Formula, System, Theory, Remark, Result
the 180° domain wall on (010) in polar orthorhombic (Pca21) Hf0.5Zr0.5O2, "with the tetragonal pattern kept and the polar layers shifted by half a cell, cations ordered in planes that alternate along c", HSE06 on r²SCAN+rVV10 geometries, not checked against measurements, wall energy 294.8 mJ/m²; barrier for the whole wall to move one step (with oxygen staying in its cation tetrahedron) 86.4 mJ/m²
(101̄0)-plane 180° domain wall of wz-GaN, "zigzag inversion domain boundary of IDB* type, (0001) biaxial strain of +1%", r2SCAN meta-GGA, not checked against measurements, wall energy 304.2 mJ/m²; barrier for the whole wall to move one step 510.2 mJ/m²; change in polarization across the wall 259.6 μC/cm²
180° (110) domain wall of tetragonal KNbO₃, "-1% in-plane biaxial strain, polar axis out of plane", HSE06 on r²SCAN+rVV10 geometries, not checked against measurements, wall energy 19.2 mJ/m²
(213̄0)-plane 180° domain wall of wz-CdS, "stepped IDB* (a kink each 2½ cells), propagating through movement of those kinks, under +3% c-plane biaxial strain", DFT (PBEsol), not checked against measurements, wall energy 90.2 mJ/m²; barrier for the whole wall to move one step 47.9 mJ/m²; change in polarization across the wall 96.1 μC/cm²
the 180° domain wall on (10-10) in wurtzite GaP, "the zigzag inversion boundary IDB*, at -3% biaxial strain across the polar axis", r²SCAN+rVV10, not checked against measurements, wall energy 317.8 mJ/m²; barrier for the whole wall to move one step 616.5 mJ/m²; field that removes the barrier for the whole wall to move at 0 K 41 MV/cm; change in polarization across the wall 201.4 μC/cm²
(101̄0)-plane 180° domain wall of wz-BN, "zigzag inversion domain boundary of IDB* type, (0001) biaxial strain of -2%", r2SCAN meta-GGA, not checked against measurements, wall energy 883.6 mJ/m²; change in polarization across the wall 439.2 μC/cm²
180° domain wall of (010) orientation in Zr₀.₇₅₀Ti₀.₂₅₀O₂ in its polar orthorhombic Pca2_1 structure, "tetragonal pattern flipped at the wall, polar layers unshifted, local structure as in the Pbca phase, one random solid-solution snapshot, N = 168 sites", r²SCAN on r²SCAN+rVV10 geometries, not checked against measurements, "wall energy 60 mJ/m²; mean barrier for the wall to move one step, held flat (with oxygen crossing the cation plane) 245 mJ/m²"
(213̄0)-plane 180° domain wall of wz-AlN, "stepped IDB* (a kink each 2½ cells), propagating through movement of those kinks, under +5% c-plane biaxial strain", DFT (PBEsol), not checked against measurements, wall energy 212.7 mJ/m²; barrier for the whole wall to move one step 95.7 mJ/m²; change in polarization across the wall 216.4 μC/cm²
180° domain wall of (100) orientation in HfO₂ in its polar orthorhombic Pca2_1 structure, "with the tetragonal pattern reversed and the polar layers in register, at -2% biaxial strain across the polar axis", r2SCAN meta-GGA, not checked against measurements, wall energy 197.8 mJ/m²; barrier for the whole wall to move one step (with oxygen crossing the cation plane) 42.0 mJ/m²; change in polarization across the wall (with oxygen crossing the cation plane) 135.4 μC/cm²
(213̄0)-plane 180° domain wall of wz-SiC, "stepped IDB* (a kink each 2½ cells), propagating through movement of those kinks, under -4% c-plane biaxial strain", r²SCAN+rVV10, not checked against measurements, wall energy 647 mJ/m²; barrier for the whole wall to move one step 480.8 mJ/m²; field that removes the barrier for the whole wall to move at 0 K 42 MV/cm; change in polarization across the wall 420.6 μC/cm²
(101̄0)-plane 180° domain wall of wz-MgSe, "zigzag inversion domain boundary of IDB* type, (0001) biaxial strain of +3%", HSE06 on r²SCAN+rVV10 geometries, not checked against measurements, wall energy 52.1 mJ/m²; barrier for the whole wall to move one step 121.7 mJ/m²
180° domain wall of (100) orientation in ZrO₂ in its polar orthorhombic Pca2_1 structure, "with the tetragonal pattern reversed and the polar layers in register, at +2% biaxial strain across the polar axis", r2SCAN meta-GGA, not checked against measurements, wall energy 352 mJ/m²; barrier for the whole wall to move one step (with oxygen crossing the cation plane) 13.4 mJ/m²; change in polarization across the wall (with oxygen crossing the cation plane) 145.1 μC/cm²